First-principles data

tetragonal Ru$_{6}$ZnSi [P4/mmm] / DFT-LDA / formation energy 0.03 eV/atom
Hf3ZrSe8 [P-3m1] / DFT-LDA (remark: doubtful: it includes the strain energy of another functional's geometry) / formation energy -1.32 eV/atom
orthorhombic Pt$_{5}$RuGe$_{2}$Si [Amm2] / DFT-LDA / formation energy -0.38 eV/atom
tetragonal ZrVSi [P4/nmm] / hybrid DFT (HSE06) (remark: doubtful: it includes the strain energy of another functional's geometry) / formation energy -0.89 eV/atom
tetragonal BeCuAgSiS$_{4}$ [I$\bar{4}$] / MACE-MPA-0 (machine-learned potential) / formation energy -0.52 eV/atom
monoclinic NaLiH$_{4}$O$_{2}$BrI [Pm] / DFT (r2SCAN) / formation energy -1.32 eV/atom
cubic Ti$_{6}$PtAg [Pm$\bar{3}$] / DFT (r2SCAN) / formation energy -0.34 eV/atom
Ta2NbC2Si [I4mm] / hybrid DFT (HSE06) / formation energy -0.40 eV/atom
rhombohedral V$_{2}$Ag$_{2}$C [R$\bar{3}$m] / PET-OMat-S (machine-learned potential) / formation energy -0.21 eV/atom
RbMnSe2 [I-4m2] / r²SCAN+rVV10 / formation energy -0.99 eV/atom
orthorhombic Ga$_{3}$AsN$_{2}$ [Cmc2$_{1}$] / r²SCAN+rVV10 / formation energy -0.44 eV/atom
rhombohedral Bi$_{2}$Ga$_{2}$AlSb$_{5}$ [R3m] / PET-OMAD-S (machine-learned potential) / formation energy 0.06 eV/atom